formula & space group & case & method & remark & result & experiment \\
\hline
Au4 Cu1 & I4/mmm, no. 139 & (001) surface plane, 9.7 Å film & PET-MAD-S 1.6 (machine-learned potential) & - & surface energy σ 1.05 J/m² & Cu0.2Au0.8 (alloy): mean surface energy = 1.14 J/m² (1123 K) \\
Bi2 S6 Ta3 & P6$_3$/mcm, no. 193 & neutral $\mathrm{He_{i}}$, 44-atom cell & r²SCAN & - & largest displacement of a host atom 0.047 angstrom & - \\
Mo1 O6 Y3 & R$\bar{3}$, no. 148 & $\mathrm{W_{Mo}}$ (site 2 of 2), 1 in 4 & SOGGA11 & doubtful: the moment doesn't fit the electron count, so bands are partly filled on this k-mesh & total magnetic moment per cell 3.648 Bohr magnetons; largest local magnetic moment (spin contribution) 2.333 Bohr magnetons & - \\
Ga4 Ta1 Zn2 & I4/mmm, no. 139 & neutral $\mathrm{Ga_{i}}$, 28-atom cell & HISS & - & electronic DOS in a window of about ±0.4 eV centered on the Fermi energy 0.282 states/eV per atom & - \\